Simulation summary

Sr2Zn3As2O2 (space group I4/mmm); hybrid DFT (HSE06); calculated VBM–CBM gap: 1.56 eV
Nb4VMn5 (space group P4/mmm); AM05; DOS within ~0.2 eV of E_F: 0.381 states/eV per atom
Co5PdCu2O2 (space group I4/mmm); r2SCAN-L (remark: doubtful: it includes the strain energy of another functional's geometry); mixing enthalpy with respect to Pm-3m Pd3CuO and Pm-3m Co3CuO: -13.43 meV/atom
Cs2RbGaF6 (space group Fm-3m, No. 225), Se_F center, substituted fraction x = 1/18; SevenNet-l3i5+D3(BJ) (machine-learned potential); substitution energy: 5.44 eV
CdZnS2 (space group Pna21); PET-OMAD-S+D3(BJ) (machine-learned potential); cell volume per atom: 21.2 Å3/atom
V3Cu (space group Cmmm); optPBE-vdW; DOS within ~0.2 eV of E_F: 0.938 states/eV per atom; mean Fermi speed: 3.200 10⁵ m/s
YVO4 (space group I41/amd, No. 141), Sc_V center, substituted fraction x = 1/6; r2SCAN+rVV10; substitution energy: 4.82 eV
Sr2IrO3, thin film exposing the (100) face, about 7 Å thick, orientation given in the ordered crystal's axes, with rhodium in place of the outermost iridium; hybrid DFT (HSE06); highest spin moment of any atom: 0.574 Bohr magnetons
LiFeSnPbO6 (space group R3, No. 146); DFT (r2SCAN) (remark: doubtful: the cell and its end members may not have kept one structure); mixing enthalpy with respect to R3 LiFePb2O6 and R3 LiFeSn2O6: 35.65 meV/atom
Al4PAsSb2 (space group Cm, No. 8), (010) slab, 4.1-Å-thick slab; DFT (PBEsol); ionisation energy: 5.43 eV
CaZrO3 (space group Cmcm, No. 63), (010) slab, 10.3-Å-thick slab; DFT (r2SCAN); calculated min. direct gap: 2.252 eV
BaLa2Se3 (space group P-3m1), neutral La-on-Ba antisite, 24-atom cell; hybrid DFT (HSE06); DOS within ~0.4 eV of E_F: 0.418 states/eV per atom
Hf4TiS10 (space group P-3m1), Nb substituting for Ti, 1 in 4; HSE06+D3(BJ); calculated gap between the highest occupied and lowest unoccupied levels: 0.000 eV
LaRu2SiP (space group Fmm2, No. 42); DFT (r2SCAN); DOS within ~0.4 eV of E_F: 0.386 states/eV per atom
chalcopyrite ZnSiSb2, (110) slab, 8.5-Å-thick slab; optB88-vdW (remark: doubtful: it includes the strain energy of another functional's geometry); surface energy σ: 0.63 J m-2
Ca2PtPd3Al4 (space group P-4m2), neutral Ca-on-Al antisite (site 3 of 3), 40-atom cell, from the pure elements; DFT (r2SCAN); E_form: 1.40 eV
SrCu2O4 (space group I41/a, No. 88), Pt_Cu center, substituted fraction x = 1/8; DD-RSH-CAM (remark: doubtful); calculated widest DOS gap near the Fermi level E_F: 1.438 eV
Pt2SnBi (space group P-6m2), (11-20) surface, 8.5 Å film; DFT (r2SCAN) (remark: doubtful); DOS within ~0.2 eV of E_F: 0.501 states/eV per atom
In3AlN4 (space group R-3m, No. 166); DFT (PBEsol); cell volume per atom: 11.5 Å3/atom
CaPd4In2, thin film exposing the (100) face, ca. 12 Å thick, in the ordered crystal's own setting; hybrid DFT (HSE06); workfunction: 3.47 eV
Tl2ZnSiTe4 (space group I-42m, No. 121), (100) slab, 16.7-Å-thick slab; hybrid DFT (HSE06); surface energy σ: 0.13 J m-2
NiCu8 (space group I4/mmm), (001) surface, 7.1 Å film; AM05 (remark: doubtful: it includes the strain energy of another functional's geometry); surface energy σ: 2.25 J m-2
Sr2CaIn4O9 (space group R32, No. 155); DFT (PBEsol) (remark: doubtful: the cell and its end members may not have kept one structure); mixing enthalpy with respect to R32 Sr3In4O9 and R32 Ca3In4O9: 9.125 meV/atom
Ba2Sr6Ca (space group C2/m, No. 12), (100) slab, 18.7-Å-thick slab; DFT (PBEsol); workfunction: 2.50 eV